Simulation summary

compound; system; functional; atoms-in-molecules (AIM) charge on Ir in the ground state [e]; Ir Bader charge (core-hole state, incl. hole charge) [e]
bare Ir(111); "surface Ir atom (bonded to 9 Ir, and to O of the adsorbate; 0.1 Å above the adsorbate-free surface's top heavy atom) beside intact adsorbed acetic acid, coverage 0.98 per nm²"; r²SCAN on r²SCAN+rVV10 geometries; 0.15; -0.01